Simulation summary

| formula | space group | method | result |
|---|---|---|---|
| RbNaNiP2 | Cmcm | r2SCAN | c-axis hole effective mass 0.36 m0; m_h* along b 5.6 m0; effective mass of holes in the a direction 12 m0 |
| RbBa2IO6 | R-3 | r2SCAN | hole eff. mass (ab plane) 2.7 m0; c-axis hole effective mass 3.5 m0 |
| trigonal francium thallium bromide FrTl3Br8 | No. 164 | r2SCAN+rVV10 | hole eff. mass (ab plane) 6.5 m0; c-axis hole effective mass 29 m0 |
| tetragonal scandium neptunium titanium oxide ScNpTiO6 | No. 102 | r2SCAN | hole eff. mass (ab plane) 8.6 m0 |
| monoclinic barium strontium aluminum phosphide Ba2SrAl2P4 | No. 12 | r2SCAN+rVV10 | hole effective mass at 10° from the c* axis 0.48 m0; m_h* along b 0.70 m0; m_h at 10° to [100] 1.2 m0 |
| SrGeO3 | R-3 | r2SCAN | hole eff. mass (ab plane) 2.4 m0; c-axis hole effective mass 6.9 m0 |
| Cs2KAg3As2 | R-3m | r2SCAN+rVV10 | hole eff. mass (ab plane) 1.7 m0; c-axis hole effective mass 1.1 m0 |
| rhombohedral CaSb2Te4 | No. 166 | r2SCAN+rVV10 | hole eff. mass (ab plane) 0.35 m0; c-axis hole effective mass 0.75 m0 |
| monoclinic potassium plutonium aluminum antimonide K2PuAl2Sb4 | No. 12 | r2SCAN+rVV10 | m_h* along b 0.56 m0; hole mass 4° off the c-axis 1.9 m0; m_h at 4° to the (100) plane normal 7.9 m0 |
| MoO(P2O7) | Pnma | r2SCAN | m_h* along b 1.1 m0; effective mass of holes in the a direction 23 m0; c-axis hole effective mass 28 m0 |
| tetragonal cesium nickel gold bromide Cs2NiAuBr6 | No. 139 | r2SCAN+U+rVV10 | hole eff. mass (ab plane) 0.31 m0 |
| triclinic C3H10Cl2N2O4 | No. 2 | r2SCAN+rVV10 | hole effective mass at 9° from [110] 5.2 m0; hole effective mass at 15° from the c* axis 8.3 m0; hole effective mass at 15° from [1−10] 18 m0 |
| monoclinic magnesium tantalum nitride Mg2TaN3 | No. 15 | r2SCAN | m_h at 26° to [100] 0.40 m0; hole effective mass at 26° from the c* axis 0.78 m0; m_h* along b 1.3 m0 |
| orthorhombic cesium lithium vanadium sulfide Cs2LiVS4 | No. 70 | r2SCAN+rVV10 | effective mass of holes in the a direction 1.5 m0; m_h* along b 2.1 m0; c-axis hole effective mass 28 m0 |
| orthorhombic yttrium copper oxide YCuO3 | No. 57 | r2SCAN | c-axis hole effective mass 1.1 m0; m_h* along b 1.4 m0; effective mass of holes in the a direction 2.8 m0 |
| triclinic aluminum vanadium oxide AlVO3 | No. 2 | r2SCAN+U | hole effective mass at 38° from the normal to the ac plane 3.9 m0; m_h at 26° to the (100) plane normal 11 m0 |